DFT results

r2SCAN+rVV10 predicts that the reaction OH* + phenol → OPh* + H2O (surface group's replacement) on β-Ga2O3(010), hydroxylated, terminal OH 5.8 nm⁻², bridging OH 5.8 nm⁻² (lateral cell area of 1.37 nm²) has a Bader charge of the reacting Ga atom at the transition state of 2.04 e and a Bader charge of the reacting H atom at the transition state of 0.64 e.
r2SCAN+rVV10 predicts that the etch step CH2F2(g) → CH2F (on 1 As) + F (on 1 Ga) (CH2F2 breaking its C-F bond) on bare GaAs(110) (1.35 nm² cell) (remark: charges from the smooth valence density) has a Bader charge of the reacting Ga atom at the transition state of 0.92 e, a Bader charge of the reacting C atom at the transition state of 0.86 e and a Bader charge of the reacting F atom at the transition state of -0.67 e.